Calculated properties

CsScZr2N4 (P63/mmc) by r²SCAN+rVV10 -> calculated band gap 1.28 eV
tetragonal Sr3Ca4O9 (I4/mmm) by hybrid DFT (HSE06) -> calculated band gap 4.47 eV
HgCdTeSe (I212121) by hybrid DFT (HSE06) -> calculated band gap 0.64 eV
tetragonal VNa3O4 (I-42m) by DFT (r2SCAN) -> calculated band gap 4.33 eV
orthorhombic perovskite InLaO3 by an optimally tuned hybrid with spin-orbit coupling -> calculated band gap 4.79 eV
tetragonal PaNaO3 (P4/nmm) by hybrid DFT (HSE06) -> calculated band gap 3.82 eV
CaCu2Se2 (P-3m1) by hybrid DFT (HSE06) -> calculated band gap 1.88 eV
AgAu2Al3O6 (Cmcm) by DFT (r2SCAN) -> calculated band gap 1.39 eV
monoclinic YBa31O31N (C2/m) by r²SCAN0 -> calculated band gap 2.68 eV
rhombohedral GaLaO3 by hybrid DFT (HSE06) -> calculated band gap 5.50 eV [expt.: GaLaO3 (orthorhombic perovskite, Pnma): band gap = 4.4 eV]
CaGa4O7 (C2/c) by hybrid DFT (HSE06) -> calculated band gap 4.45 eV
hexagonal TiRb2Si3O9 (P6_3/m) by hybrid DFT (HSE06) -> calculated band gap 5.12 eV
orthorhombic TiLa2Te4Se (Pnma) by r²SCAN+rVV10 -> calculated band gap 0.56 eV
monoclinic NiMgP2S6 (P2_1) by r²SCAN+rVV10 -> calculated band gap 1.58 eV
orthorhombic K2SiP2 (Ibam) by hybrid DFT (HSE06) -> calculated band gap 1.97 eV
rhombohedral Ta6IrLaK6O21 (R-3) by r²SCANh -> calculated band gap 2.70 eV